Computed values

Compound	Symmetry	Theory	V/N [Å3/atom]
Pr2SbO2	I4/mmm	r2SCAN	22.4
LiSrGe2	Pnma	r2SCAN	23.0
Bi2TiO5	Cmc2_1	PBE0	16.0
MgTi4C3	R-3m	r2SCAN	12.8